| formula | symmetry | system | functional | remark | result |
|---|---|---|---|---|---|
| wurtzite MgTe (10-10) surface | - | MgTe termination above MgTe, from the bulk band edges | r2SCAN+rVV10 | - | ionization potential 6.21 eV |
| orthorhombic HfO2 | Pca21, orthorhombic | Sc_{Hf}-Al_{Hf} pair | DFT (r2SCAN) | the host may rearrange around Al_Hf–Sc_Hf(0) | transition level ε(0/2−) measured from the VBM 0.68 eV |
| Cu2FeGeSe4 | I-42m | (101) surface, ending in half a plane of Ge over Se, from the bulk band edges | hybrid DFT (HSE06) | - | ionization potential 5.87 eV |
| delafossite CuAlO2 | R-3m | Cu on Al's site | r2SCAN with HSE06 band edges | further charges may be stable | free-to-bound emission linewidth at room temperature (electron capture in charge state 0) 0.40 eV |